Q: What does PBEsol give for Rb3CrO3F3 in R3, rhombohedral (at the lattice parameters of Rb3MoO3F3) (remark: without LO-TO splitting)?
A: The highest-frequency Γ mode without LO–TO splitting is 885 1/cm.

Q: What does HSE06 give for K4Li4SeSTe2 in I4mm?
A: The calculated bandgap is 3.28 eV.

Q: What does r²SCAN+D3(BJ) give for BeSe in P4/nmm, tetragonal (uniaxial [100] strain of -1%)?
A: The strain energy is 0.766 meV per atom and the stress along the uniaxial loading direction (positive for tension) is -1.347 GPa.

Q: What does PBEsol give for Ga2Si2S3O3 in P1?
A: The aggregate shear-wave velocity VS is 2.819 km/s and the Debye temperature (elastic) is 371.7 K.